C on Ga's site with added H near the interface of SiO2 on the polar faces of GaN, 3.7 Å into the GaN from interface 1, the Ga face, (0001), of GaN against SiO2 by TASK (remark: one site in one model; shallow levels aren't counted; the passivant doesn't stay bonded at the defect) -> thermodynamically stable charge state for E_F at the GaN valence band maximum 2 e, lowest-energy charge state with the Fermi level at the GaN CBM 0.00 e
N dangling bond + F, backed by two Si, near the interface of Si₃N₄ on polar GaN faces, a-Si₃N₄/GaN(0001̄) N-face, interface 2, 1.8 Å into the a-Si₃N₄ by TASK (remark: one site in one model; shallow levels aren't counted; a lower structure may be missing; the passivant doesn't stay bonded at the defect; the defect moves or rebonds away from this site; the carrier is trapped on other atoms nearby) -> thermodynamically stable charge state for E_F at the GaN valence band maximum 1 e, lowest-energy charge state with the Fermi level at the GaN CBM -2 e